Simulation summary

crystal & symmetry & case & theory & theoretical E$_{gap}$ (HOMO-LUMO) [eV] & total magnetization of the cell [μB] & highest spin moment of any atom [μB] \\
\hline
MgCu2SiS4 & Pmn21 & Sb substituting for Si, 1 in 4 & DD-RSH-CAM & 1.221 & 1 & 0.201 \\